{"formula": "BaAlInSe2Te2", "sg": "Ama2", "xc": "WC", "remark": "doubtful: it includes the strain energy of another functional's geometry", "alloy formation enthalpy from the Cccm parent compounds BaAl2Se2Te2 and BaIn2Se2Te2 [meV/atom]": 3.349}